First-principles data

Task: estimate the DFT (PBEsol) result for an SnS-type monolayer of SiSe (uniform polarization reversal at fixed lattice) (remark: not checked against measurements; the gap closes away from the polar form, so it's sensitive to the k-mesh).
Answer: barrier to polarisation reversal 47.16 meV per 4-atom cell